According to r2SCAN+rVV10, ordered ReBr0.5Cl3.5 (P2/c) has a K0 of 18 GPa. According to HSE06 with spin-orbit coupling, ordered Ag3AuTe1.75Se0.25 (P1) has a difference between the direct and fundamental band gaps (HSE06+SOC) of 0.08 eV and a SOC-induced band gap narrowing (HSE06) of 0.08 eV. According to r2SCAN+U, CaAgCoF6 (Cc) has a crystallographic density Dx of 4.59 g cm⁻³ and a formation energy ΔEcp relative to the most competing phases of 22 meV atom⁻¹. At the r2SCAN+rVV10 level, the (100) surface plane of NbMn2 (I4/mmm) shows an electron work function of 3.79 eV. At the DFT-r2SCAN level, TaAs (P6_3/mmc) shows a G-modulus of 111 GPa and a Young's modulus of 276 GPa. At the r2SCAN+rVV10 level, 2H-MoSe2 (P6_3/mmc) shows an area-normalized exfoliation energy of 23.1 meV/Å², a depth of the highest occupied state below the vacuum level in an isolated layer of 5.59 eV, a 2D magnetization M2D of a freestanding layer of 0 μB per nm², a calculated difference between the minimum direct gap and the fundamental band gap of the freestanding monolayer of 0.00 eV and a calculated bandgap difference ΔEg (isolated layer minus bulk crystal) of 0.58 eV. At the r2SCAN+U level, MnScAlO4 (R3m) shows an energy lowering from the trial's own spin structure to the most stable one found, whether collinear or non-collinear of 11.1 meV per magnetic atom, a noncollinear stabilization energy with the crystal structure held fixed of 14.4 meV per magnetic atom, an angle between moments on the nearest non-collinearly aligned neighbours of 120 deg, a stabilisation energy of non-collinear magnetic order with respect to the lowest-energy collinear order of 11.1 meV per magnetic atom, an E(lowest coplanar or collinear) − E(noncoplanar) of 0.0 meV per magnetic atom and a stabilisation of the most favourable collinear or non-collinear magnetic structure with respect to FM of 123 meV per magnetic atom. At the DFT-r2SCAN level, AuGaSiO5 (P2_1/m) shows a net spin moment of 0.00 μB/atom.